Computed values

We ran DFT (r2SCAN) on a (0001)-oriented surface of CuGeAsTe (space group R3m, No. 160) and found that its specific surface energy is 0.45 J/m^2.